Computed values

When an O atom (bonded to 2 In and 1 Ga; 3.01 Å from the defect) at an O vacancy (charge 0; the missing O was bonded to 2 In, 1 Ga and 1 Zn; nearest metals Zn at 1.5 Å, Ga at 1.7 Å, In at 2.2 Å, In at 2.7 Å and In at 3.2 Å) in amorphous oxide with a metal composition of In:Ga:Zn = 3:2:1 is calculated with HSE06 on r2SCAN geometries (remark: such values missed their lab check; a learned potential made the glass), the nuclear quadrupole coupling constant C_Q of ¹⁷O is 3.12 MHz.
We ran LAK on r2SCAN geometries on an O atom (bonded to 1 In and 3 Zn; 3.93 Å from the defect) at an O vacancy (charge +2; the missing O was bonded to 4 In; nearest metals In at 2.0 Å, In at 2.5 Å, In at 2.9 Å, In at 3.0 Å and Zn at 3.2 Å) in amorphous In-Zn-O with In:Zn = 5:1 (remark: such values missed their lab check; a learned potential made the glass; includes a lasting rearrangement of the glass) and found that its nuclear quadrupole coupling constant C_Q of ¹⁷O is 2.15 MHz.
When an O atom (bonded to 2 In and 2 Zn; 2.42 Å from the defect) at an O vacancy (charge +2; the missing O was bonded to 2 In and 2 Zn; nearest metals In at 2.2 Å, Zn at 2.2 Å, In at 2.4 Å, Zn at 2.5 Å and Zn at 3.2 Å) in amorphous In-Zn oxide (In:Zn = 1:5) is calculated with DFT (r2SCAN) (remark: such values missed their lab check; a learned potential made the glass; the structure isn't a minimum in HSE06), the nuclear quadrupole coupling constant C_Q of ¹⁷O is 3.14 MHz and the asymmetry parameter η of the electric field gradient tensor is 0.27.
We ran DFT (r2SCAN) on an O atom (bonded to 2 In and 1 Ga; 3.51 Å from the defect) at an O vacancy with one H 3.6 Å away (charge -1; as H on metal; the missing O was bonded to 1 In, 2 Ga and 1 Zn; the metals nearest to the vacant site are Ga at 1.3 Å, In at 1.7 Å, Zn at 2.7 Å, Ga at 3.1 Å and Zn at 3.3 Å) in amorphous oxide with a metal composition of In:Ga:Zn = 2:1:3 (remark: such values missed their lab check; a learned potential made the glass; metals trap two of the electrons, and in HSE06 such forms are almost never as stable as charge +1) and found that its nuclear quadrupole coupling constant C_Q of ¹⁷O is 4.28 MHz and its asymmetry parameter η of the electric field gradient tensor is 0.51.
When an O atom (bonded to 3 In; to 4 In without the defect; 2.72 Å from the defect) at interstitial H (charge -1; as a hydroxyl; nearest metals Ga at 2.4 Å, In at 2.4 Å, In at 2.5 Å, In at 2.7 Å and In at 3.5 Å) in amorphous In-Ga-O with In:Ga = 3:1 is calculated with LAK on r2SCAN geometries (remark: such values missed their lab check; a learned potential made the glass; metals trap two of the electrons, and in HSE06 such forms are almost never as stable as charge +1; includes a lasting rearrangement of the glass), the nuclear quadrupole coupling constant C_Q of ¹⁷O is 5.26 MHz.
We ran HSE06 on r2SCAN geometries on an O atom (bonded to 2 Ga and 1 Zn; 2.89 Å from the defect) at an O vacancy (charge +2; the missing O was bonded to 2 Ga and 1 Zn; nearest metals Ga at 2.7 Å, Ga at 3.2 Å, Ga at 3.3 Å, Zn at 3.4 Å and Ga at 3.5 Å) in amorphous Ga-Zn-O with Ga:Zn = 1:1 (remark: such values missed their lab check; a learned potential made the glass; includes a lasting rearrangement of the glass) and found that its nuclear quadrupole coupling constant C_Q of ¹⁷O is 5.26 MHz.
When an O atom (bonded to 3 Ga; 3.32 Å from the defect) at an O vacancy holding two H (charge 0; as two H on metals; the missing O was bonded to 3 Ga; nearest metals Ga at 1.8 Å, Ga at 1.9 Å, Ga at 2.0 Å, Ga at 2.8 Å and Ga at 3.2 Å) in amorphous Ga2O3 (a-Ga2O3) is calculated with DFT (r2SCAN) (remark: such values missed their lab check; a learned potential made the glass), the nuclear quadrupole coupling constant C_Q of ¹⁷O is 5.39 MHz and the asymmetry parameter η of the electric field gradient tensor is 0.16.
We ran LAK on r2SCAN geometries on an O atom (bonded to 1 In and 2 Ga at 1.86 to 2.14 Å) in amorphous oxide with a metal composition of In:Ga:Zn = 1:4:1 (quenched, defect-free, sample ID 6) (remark: such values missed their lab check; a learned potential made the glass) and found that its nuclear quadrupole coupling constant C_Q of ¹⁷O is 5.34 MHz.